Computed values

According to r²SCAN, Co₄N (Pm-3m, #221) ((001) biaxial strain, ε = +1.5%) has a calculated band gap of 0.00 eV.
At the PBEsol level, Cu2InGa4 (C2/m) shows a mean distance from the Cu site to its 10 nearest neighbours of 2.757 Å.